Computed values

crystal	symmetry	case	method	remark	defect formation energy [eV]
monoclinic Y6P5As	C2/m	neutral v_P center (site 1 of 3), 36-atom cell, from the pure elements	PET-OMat-S (machine-learned potential)	-	3.0
rhombohedral Ru5Rh	R32	neutral v_Ru center (next to 2 Rh and 10 Ru), 24-atom cell, Ru-rich	PET-OMAD-S (machine-learned potential)	-	2.7
orthorhombic In2Al5AsSb6	Imm2	neutral As_In center (next to 2 As and 2 Sb), 28-atom cell, from the pure elements	LDA	doubtful: it includes the strain energy of another functional's geometry	1.4
orthorhombic Ag2PbGeS4	Ama2	neutral Ag_Ge center, 32-atom cell, from the pure elements	TM	doubtful: it includes the strain energy of another functional's geometry	3.3
rhombohedral NaLaTi2O6	R3	neutral v_Ti center (site 1 of 2), 40-atom cell, from the pure elements	HSE06	doubtful: it includes the strain energy of another functional's geometry	16.9
MgMoPt6	P4/mmm	neutral Mg-on-Pt antisite (next to 4 Mo and 8 Pt), 32-atom cell, from the pure elements	PET-OMAD-S (machine-learned potential)	-	-0.1
Sr2Au4Zn3Ga	P-4m2	neutral Zn vacancy (4-fold site), 30-atom cell, from the pure elements	HSE06	doubtful: it includes the strain energy of another functional's geometry	0.8
tetragonal Ti3NbPt12	P4/mmm	neutral Pt_Ti center (site 1 of 2), 32-atom cell, from the pure elements	r²SCAN	doubtful	2.8
Pb4Sn2S3Se3	Pmm2	neutral S vacancy (site 1 of 3), 24-atom cell, from the pure elements	LDA	-	2.5
monoclinic InGa7PSb7	Cm	neutral v_Sb center (site 3 of 7), 32-atom cell, from the pure elements	PET-OMAD-S (machine-learned potential)	-	2.5
monoclinic Sn5Se4	P21/c	neutral Se_i center, 36-atom cell, Sn-rich	PET-OMat-S (machine-learned potential)	-	1.2
Ta4IrCo	P4/mcc	neutral Co vacancy, 24-atom cell, from the pure elements	r²SCAN	-	2.8
monoclinic ZrNbTi6Si8	P2/m	neutral v_Si center (next to 1 Nb, 4 Si, 5 Ti and 2 Zr), 32-atom cell, from the pure elements	PET-OMat-S (machine-learned potential)	-	1.8
SrRh6SbAs3	P-6m2	neutral Rh vacancy (4-fold site), 33-atom cell, from the pure elements	optB88-vdW	doubtful: it includes the strain energy of another functional's geometry	-0.1
BiIn2SbTe6	-	neutral v_Te center (site 5 of 6) in a sheet, 20-atom cell, from the pure elements	HSE06	doubtful: it includes the strain energy of another functional's geometry	1.0
trigonal NbGaF6	P312	neutral O_i center, 24-atom cell, from the pure elements	LDA	doubtful: it includes the strain energy of another functional's geometry	-2.5
Sr3PtGa3Ge2	P31m	neutral Sr vacancy, 27-atom cell, from the pure elements	HSE06	doubtful: it includes the strain energy of another functional's geometry	2.8
tetragonal MgWPd6	P4/mmm	neutral v_Mg center, 32-atom cell, from the pure elements	PBEsol	-	3.1
Ga2PBi	I-42d	neutral P-on-Bi antisite, 32-atom cell, from the pure elements	PBEsol	-	-0.5
tetragonal ScZr2ZnN	P4/mmm	neutral O_i center, 30-atom cell, from the pure elements	LDA	doubtful: it includes the strain energy of another functional's geometry	-5.0
trigonal NaIrS2	P-3m1	neutral v_Ir center, 36-atom cell, from the pure elements	r²SCAN	-	2.7
monoclinic Sn4S5Te3	Pm	neutral v_Sn center (site 2 of 4), 24-atom cell, from the pure elements	HSE06+D3(BJ)	doubtful: it includes the strain energy of another functional's geometry	2.4
rhombohedral CsYIn2Cl6	R3	neutral v_In center (site 1 of 2), 30-atom cell, from the pure elements	r²SCAN	-	1.3
cubic HfTiCr4	F-43m	neutral Cr_Ti center, 24-atom cell, from the pure elements	HSE06	doubtful: it includes the strain energy of another functional's geometry	2.6